Calculated properties

1. copper zinc oxide Cu₂Zn₂O₃ (Cmc2₁, orthorhombic): r2SCAN E_f -1.06 eV/atom
2. Hf1 La1 O5 Sb1 (P2/m, monoclinic): r2SCAN+rVV10 magnetization M 0.00 μB per atom
3. lacunar spinel GeV₄S₈: r2SCAN+rVV10 E_f -1.06 eV/atom
4. Ba8Mn8O21 (C2): r2SCAN E_f -2.56 eV/atom
5. Al1 Cd4 P1 Te4 (P4̄2₁m, tetragonal): r2SCAN+rVV10 magnetization M 0.00 μB per atom
6. strontium cobalt gallium oxide Sr₂CoGaO₅ (P1, triclinic): r2SCAN+U E_f -2.38 eV/atom
7. thallium tin sulfide Tl₄SnS₃ (P2₁/c, monoclinic): r2SCAN+rVV10 density 7.78 g/cm3, formation energy with respect to competing phases 3 meV atom⁻¹, E_coh 3.21 eV/atom; vs observed: Tl4SnS3 (tetragonal, P4/ncc): density = 7.84 g/cm³
8. Br2 Cl9 Cs4 I1 Sb2 (I4̄m2, tetragonal): r2SCAN elastic shear modulus 6 GPa, Young modulus 15 GPa
9. alpha-cristobalite AlPO₄: a fit to the RPA's screening (on r2SCAN's bands) range-separation parameter of the model dielectric function 1.34 Å⁻¹
10. BaCoPd₄ intermetallic (P6̄m2, hexagonal): PBEsol cell volume per atom 18.2 Å³/atom
11. lanthanum chromium boride La₂Cr₂B₃ (P1̄, triclinic): r2SCAN E_f -0.27 eV/atom
12. lanthanum gallium oxide LaGa₃O₆ (C2/c, monoclinic): r2SCAN calculated Eg 3.56 eV
13. F2 Ru3 Se5 (Pca2₁, orthorhombic): r2SCAN+rVV10 E_f -0.77 eV/atom
14. barium calcium iridium oxide Ba₂CaIrO₆ (Fm3̄m, cubic): HSE06 magnetization M 0.00 μB per atom
15. barium mercury tin telluride BaHgSnTe₄ (Ama2, orthorhombic): r2SCAN+rVV10 density 6.00 g/cm3, formation energy with respect to competing phases 17 meV atom⁻¹, E_coh 3.07 eV/atom
16. ruthenium silicide Ru₄Si₃ (Pnma, orthorhombic): r2SCAN density 9.13 g/cm3, formation energy with respect to competing phases 11 meV atom⁻¹, E_coh 6.15 eV/atom, Fermi-level density of states 0.39 per eV per atom